First-principles data

crystal	symmetry	system	method	remark	substitution energy [eV]
In4P3As	I2_12_12_1	substitutional germanium on the arsenic site, 1 of 4 replaced	r²SCAN+D3(BJ)	-	1.59
Co2B	I4/mcm	substitutional palladium on the cobalt site, 1 of 16 replaced	HSE06 hybrid DFT	doubtful: the cells may be in different spin or electronic states, so their differences needn't come from the stated change	-0.60
eta-carbide-type Cu2Ti4O	-	substitutional iridium on the copper site, 1 of 8 replaced	MACE-MPA-0 (machine-learned potential)	-	-1.62
TcCl3	R-3m	substitutional iron on the technetium site, 1 of 6 replaced	MACE-MPA-0+D3(BJ) (machine-learned potential)	-	0.90
CoCuIn3	P3m1	Al substituting for In (next to 3 Co and 3 Cu), 1 in 18	GGA-PBEsol	-	-0.60
GaPd9Zr2	P4/mmm	substitutional hafnium on the zirconium site, 1 of 4 replaced	optB88-vdW	doubtful: it includes the strain energy of another functional's geometry	-0.28
TiFe4Zn	F-43m	Mg substituting for Zn, 1 in 4	r2SCAN meta-GGA	doubtful	0.11
Na3CrH6	R-3	Cd substituting for Cr, 1 in 7	r2SCAN meta-GGA	-	3.58
SiTe	R-3m	substitutional nickel on the silicon site, 1 of 14 replaced	optB86b-vdW	doubtful: it includes the strain energy of another functional's geometry	0.06
Y5Ge3	Fmmm	In substituting for Ge (9-fold site), 1 in 12	r2SCAN meta-GGA	-	1.17
In3Ni3Mg2	P6_3/mcm	substitutional silicon on the indium site, 1 of 12 replaced	DFT-LDA	doubtful: it includes the strain energy of another functional's geometry	-0.56
YPd2Al	P63/mmc	Cd substituting for Al, 1 in 8	MACE-MPA-0 (machine-learned potential)	-	0.95